Within r²SCAN, BeHg3SeTe3 (R3m) is found to have a lowest ω$_{opt}$(Γ) (< 0 if imaginary) of 15.73 cm^-1.
Au$_2$HgGeTe$_4$ (I-42m, no. 121) (-1% uniaxial strain along [100]) was studied in GGA-PBEsol, where its lowest ω$_{opt}$(Γ) (< 0 if imaginary) equals 18.42 cm^-1.
Within HSEsol, L12 PtNi3 (Pm-3m) (+2% biaxial strain in the (110) plane) (remark: doubtful: the cells may be in different spin or electronic states, so their differences needn't come from the stated change) is found to have a lowest ω$_{opt}$(Γ) (< 0 if imaginary) of 137.9 cm^-1.
Within SevenNet-l3i5 (machine-learned potential), monoclinic Cl4K2RbTl (#10) is found to have a lowest ω$_{opt}$(Γ) (< 0 if imaginary) of 27.95 cm^-1.
FeB (P-6m2, no. 187) (+0.75% biaxial strain in the (11-20) plane) was studied in HSE, where its lowest ω$_{opt}$(Γ) (< 0 if imaginary) equals 550.6 cm^-1.
Na$_3$BiS$_4$ (I-42m, no. 121) (on the lattice of Ag3BiS4) was studied in r²SCAN, where its lowest ω$_{opt}$(Γ) (< 0 if imaginary) equals -46.10 cm^-1.
Zr$_2$TiGeO$_8$ (C222, no. 21) was studied in GGA-PBEsol, where its lowest ω$_{opt}$(Γ) (< 0 if imaginary) equals 84.97 cm^-1, its lattice thermal conductivity at 300 K, averaged over x, y and z equals 5.141 W/m-K and its mean phonon thermal conductivity κ$_{ph}$ at 300 K, excluding phonon-isotope scattering equals 5.157 W/m-K.
Within GGA-PBEsol, MgCaPt$_2$Al$_2$ (P-3m1, no. 164) is found to have a lowest ω$_{opt}$(Γ) (< 0 if imaginary) of 70.91 cm^-1, a ρ$_{ph}$(300 K) in the ab plane of 11.02 uOhm cm, a phonon-limited resistivity along the c axis at 300 K of 36.08 uOhm cm, an electron-phonon coupling constant λ of 0.473 and an average distance an electron travels between collisions at 300 K of 8.683 nm.
Na$_2$LiTlI$_4$ (Cmmm, no. 65) was studied in DFT-LDA, where its lowest ω$_{opt}$(Γ) (< 0 if imaginary) equals 32.78 cm^-1, its average ε$_∞$ equals 4.684 and its orientationally averaged refractive index in the long-wavelength limit equals 2.164.
K5AuI4 (I4/mmm) was studied in r²SCAN, where its lowest ω$_{opt}$(Γ) (< 0 if imaginary) equals 16.46 cm^-1, its average ε$_∞$ equals 2.909, its orientationally averaged refractive index in the long-wavelength limit equals 1.706 and its birefringence n$_∥$ − n$_⊥$ relative to the optic axis equals -0.008.
CaH$_4$O$_2$BrCl (Cm, no. 8) (on the lattice of SrH4O2BrCl) was studied in r²SCAN, where its lowest ω$_{opt}$(Γ) (< 0 if imaginary) equals 40.76 cm^-1.
LiIrBi$_2$O$_6$ (R3, no. 146) (-1.2% biaxial strain in the (11-20) plane) was studied in GGA-PBEsol, where its lowest ω$_{opt}$(Γ) (< 0 if imaginary) equals 94.30 cm^-1.